N on Se's site beside a vacancy of Se across the layer in free-standing monolayer 2H-MoSe₂ was studied in HSE (remark: such sites, shapes and spins missed their lab check), where its net magnetic moment from spin at q = +1 equals 0.0 μB, its shortest N–Mo interatomic distance at charge +1 equals 1.92 Å, its net Bader charge of N in the +1 charge state equals -1.36 e, its net magnetic moment from spin at q = 0 equals 1 μB, its shortest N–Mo interatomic distance at charge 0 equals 1.93 Å and its net Bader charge of N in the 0 charge state equals -1.34 e.
tailed-C7 adsorbed on Rh(211) (tailed-C7: a ring of six bare carbon atoms with a seventh on it) was studied in rev-vdW-DF2, where its q_ads (Bader) equals -1.30 e, its ΔΦ upon adsorption (1 adsorbate per 1.07 nm²) equals 0.22 eV and its highest harmonic wavenumber of the adsorbate equals 1224 cm^-1.
the gas-phase dissociative ionization e⁻ + HfCl2(OMe)2 → HfCl(OMe)2⁺ + Cl + 2 e⁻ was studied in r²SCAN-D4//ωB97X-D3(BJ) (remark: not checked against measurements), where its minimum energy thermochemically required for the reaction at 0 K equals 11.85 eV.
SiGe (space group F-43m) doped with B to 1.5×10²¹ cm⁻³ (6.25% substitution of Ge) (ordered alloy, periodic array of neutral dopants, at the undoped r2SCAN lattice, no spin-orbit coupling) was studied in HSE06 on r²SCAN geometries (remark: not checked against measurements), where its E_VBM − EF (pristine host, rigid bands, equal hole concentration) equals 0.446 eV and its DOS(EF) of the pristine host under equivalent rigid-band hole doping equals 5.4e+21 per eV per cm³.
Within r²SCAN + T-matrix and Boltzmann transport, Au_C in cubic diamond (carbon) (neutral, 3 unpaired electrons, 1e20 defects/cm³) (remark: this method missed its lab check; leaves out scattering by the defect's spin or reorientation) is found to have a κ_lat at 300 K with boundary scattering (L = 20 nm) of 62.7 W/m-K, a κ_lat at 300 K with boundary scattering (L = 100 nm) of 172 W/m-K and a κ_lat at 300 K with boundary scattering (L = 1000 nm) of 325 W/m-K.
Within PBE0-D3(BJ), the gas-phase reaction SeCl2 + H2O → SeCl(OH) + HCl (remark: not checked against measurements; the barrier from the reactants' complex may be much higher) is found to have a one-step activation enthalpy at 298 K relative to the separated reactants of 73.0 kJ mol⁻¹ and an entropic term ΔS‡ of the one-step barrier at 298 K and 1 bar, measured from separated reactants of -148 J/(mol K).
Hf₀.₅Zr₀.₅O₂ with the monoclinic P21/c structure, Sb acceptors on 12.5% of the cation sublattice, O-site vacancies (3.12%) providing charge compensation (stress-free, one quasi-random Hf14Zr14Sb4O62 cell) was studied in r²SCAN+rVV10, where its mean Bader charge on Sb atoms equals 1.99 e, its mean Bader charge on Hf atoms equals 2.72 e, its mean Bader charge on Zr atoms equals 2.68 e and its mean Bader charge on O atoms equals -1.35 e.
Within rev-vdW-DF2, MoOCl3 adsorbed on Si-terminated Mo3Si(110) (remark: this method missed its lab check on binding energies) is found to have a harmonic free energy of adsorption at 10 Pa and 200 °C of -1.65 eV, a harmonic free energy of adsorption at 10 Pa and 300 °C of -1.33 eV and a harmonic free energy of adsorption at 10 Pa and 400 °C of -1.01 eV.
Pd₂LuSi₂ (space group I4/mmm, tetragonal) was studied in r²SCAN + Boltzmann transport (remark: this method missed its lab check), where its λa at 295 K, electron mean free path from (ρλ)_a/ρph,a equals 6.49 nm, its phonon-limited electron mean free path at 295 K along the c axis, calculated as ρλ divided by the phonon-limited resistivity equals 7.99 nm, its current-weighted electron mean free path along the a axis at 295 K equals 7.50 nm and its c-axis electron mean free path at 295 K (current-weighted average) equals 8.61 nm.
Within B2GP-PLYP-D3(BJ)//ωB97X-D3(BJ), gaseous Hf(NEt2)⁺ (singlet, cation of: (diethylamido)hafnium) is found to have a relative electronic energy of the triplet (singlet = 0) of 0.49 eV.
The reaction Si-O + HBr → Si-Br + H-O of one molecule with one Si-O bond in glassy SiO₂ (at one 1.62 Å bond picked for a low product, with the attacked Si bonded to 4 O, and the leaving O to 2 Si at an angle of 143° to the bond) was studied in transition-state theory on r²SCAN+rVV10 (remark: not checked against measurements; a learned potential made the glass; no tunnelling or back reaction), where its log10 prefactor (s⁻¹, incl. ZPE term, 25 °C) equals 11.1, its log10 of the reaction rate constant k in s⁻¹ at 400 °C, starting from the molecular precursor state beside the bond equals 0.7, its log10 of the reaction rate per bond in s⁻¹ at 400 °C, in equilibrium with the gas at 1 bar equals -3.9, its log10 prefactor (s⁻¹, incl. ZPE term, 400 °C) equals 11.4, its log10 of the reaction rate constant k in s⁻¹ at 900 °C, starting from the molecular precursor state beside the bond equals 5.3 and its log10 of the reaction rate per bond in s⁻¹ at 900 °C, in equilibrium with the gas at 1 bar equals 0.1.
Within r²SCAN-D4/SMD//B3LYP-D4, the aqueous cleavage of the Ti-N bond of Ti(OH)3-NHTi(OH)3 (a cluster model of the oxidised surface of a nitride of Ti) by HF2⁻ with NH4⁺ (3 further explicit waters, etchant at 1 mol/L, its parts already together, a path on which the metal first binds the new group) (remark: this method missed its lab check; the change with temperature is unreliable; the metal has fewer neighbors than in many solids, so may react far more easily than its film; the metal may hold too few waters; ωB97M-V's barriers on metals are below measured ones; forms with a further bridge, which can be much lower, were left out) is found to have a log10 of the reaction rate per bond in 1/s from the Eyring equation at 80 °C with the preassociated etchant complex at 1 M of 9.5.
Within RPBE + harmonic transition-state theory on rescaled rev-vdW-DF2 geometries and vibrations, inward migration of atomic hydrogen at the (111) surface of copper (the most weakly bound atom of an adsorbed layer of 9.9 H atoms/nm² (5 per cell), with the others left on the surface, from its most stable site up to 2.15 Å deep to that 2.15 to 4.3 Å deep, no tunneling) (remark: not checked against measurements) is found to have a common logarithm of the first-order rate constant (s⁻¹) at 200 °C of 8.9, a common logarithm of the first-order rate constant (s⁻¹) at 300 °C of 9.6 and a common logarithm of the first-order rate constant (s⁻¹) at 400 °C of 10.1.
Within r²SCAN on HSE06 geometries, Oᵢ in bixbyite diindium trioxide (charge -1, spin 1/2, about C1 symmetry, nucleus: O with 4 In at 2.15 to 2.43 Å and 1 O at 2.23 Å, part of the defect and with the most spin) (remark: this charge is never the stable one) is found to have a ¹⁷O quadrupolar coupling constant CQ of -11.3 MHz and a spin density integrated over the atom's Voronoi cell of 0.618 electrons.
Within PBE0-D3(BJ)//ωB97X-D3(BJ), the gas-phase dissociative ionization e⁻ + SnCl3(OPh) → SnCl3 + OPh⁺ + 2 e⁻ (remark: not checked against measurements) is found to have a minimum energy thermochemically required for the reaction at 0 K of 10.88 eV.
Within rev-vdW-DF2, cyclo[CCHCHCHCH] adsorbed on Si-terminated ZrSi2(021) (axes c < a < b) is found to have a shortest interfacial C–Si bond, adsorbate C to surface Si of 1.86 Å, a shortest interfacial C–Zr bond, adsorbate C to surface Zr of 2.39 Å, a r_max(C–C), adsorbate-internal bonds of 1.44 Å and a d_C–H of the adsorbed species of 1.09 Å.